Simulation summary

According to r2SCAN, ScZrInGa in P4mm has a scandium 3d density of states at the Fermi energy per eV per scandium atom of 1.06, a zirconium 4d density of states at the Fermi energy per eV per zirconium atom of 1.07, an indium 5s density of states at the Fermi energy per eV per indium atom of 0.029, an indium 5p density of states at the Fermi energy per eV per indium atom of 0.24, a gallium 4s density of states at the Fermi energy per eV per gallium atom of 0.034 and a gallium 4p density of states at the Fermi energy per eV per gallium atom of 0.21.
At the r2SCAN level, ZnRh4Sc2Y in R-3m, No. 166 shows an yttrium 4d density of states at the Fermi energy per eV per yttrium atom of 0.23, a scandium 3d density of states at the Fermi energy per eV per scandium atom of 0.28, a rhodium 4d density of states at the Fermi energy per eV per rhodium atom of 0.15 and a zinc 3d density of states at the Fermi energy per eV per zinc atom of 0.007.
According to r2SCAN, Nb2PdS5 in C2/m has a palladium 4d density of states at the Fermi energy per eV per palladium atom of 0.13, a niobium 4d density of states at the Fermi energy per eV per niobium atom of 0.58 and a sulfur 3p density of states at the Fermi energy per eV per sulfur atom of 0.13.
At the r2SCAN level, Cu2ThGe2 in I4/mmm, No. 139 shows a thorium 6d density of states at the Fermi energy per eV per thorium atom of 0.46, a thorium 5f density of states at the Fermi energy per eV per thorium atom of 0.35, a copper 3d density of states at the Fermi energy per eV per copper atom of 0.085, a germanium 4s density of states at the Fermi energy per eV per germanium atom of 0.021 and a germanium 4p density of states at the Fermi energy per eV per germanium atom of 0.19.
According to r2SCAN, RhMnGe in Ima2, No. 46 has a manganese 3d density of states at the Fermi energy per eV per manganese atom of 0.33, a rhodium 4d density of states at the Fermi energy per eV per rhodium atom of 0.43, a germanium 4s density of states at the Fermi energy per eV per germanium atom of 0.038 and a germanium 4p density of states at the Fermi energy per eV per germanium atom of 0.23.
At the r2SCAN level, Pt12CoMg3 in P4/mmm, No. 123 shows a cobalt 3d density of states at the Fermi energy per eV per cobalt atom of 0.65 and a platinum 5d density of states at the Fermi energy per eV per platinum atom of 0.83.
According to r2SCAN+rVV10, Ba6P3O in Cmc21 has a barium 5d density of states at the Fermi energy per eV per barium atom of 0.28, a phosphorus 3p density of states at the Fermi energy per eV per phosphorus atom of 0.085 and an oxygen 2p density of states at the Fermi energy per eV per oxygen atom of 0.024.
According to r2SCAN, YPd7As2 in I4/mmm has an yttrium 4d density of states at the Fermi energy per eV per yttrium atom of 0.24, a palladium 4d density of states at the Fermi energy per eV per palladium atom of 0.31, an arsenic 4s density of states at the Fermi energy per eV per arsenic atom of 0.057 and an arsenic 4p density of states at the Fermi energy per eV per arsenic atom of 0.59.